Calculated properties

triiron aluminide (Fe$_{3}$Al) in #225, u: 2.5, j: 0.1, double counting: fixed, bands: r2scan, kelvin: 600 by r2SCAN+DMFT at 600 K with U = 2.5 eV, J = 0.1 eV and a fixed double counting (remark: with mostly assumed scattering) -> paramagnet's electronic thermal conductivity at 600 K by DMFT 11.5 W/(m K)
La$_{2}$MgNi$_{9}$ in #160 by r2SCAN+DMFT at 600 K with a fixed double counting (remark: with mostly assumed scattering) -> paramagnet's electronic thermal conductivity at 600 K by DMFT 16.9 W/(m K)
Ba4Cu3Mn2O4S4 in Ibam by PBEsol+DMFT at 600 K (remark: with mostly assumed scattering) -> paramagnet's electronic thermal conductivity at 600 K by DMFT 1.6 W/(m K), paramagnet's power factor at 600 K by DMFT 4.7 μW/(cm K²)
HfMoMn in #74 by r2SCAN+DMFT at 600 K with a fixed double counting (remark: with mostly assumed scattering) -> paramagnet's electronic thermal conductivity at 600 K by DMFT 26.1 W/(m K)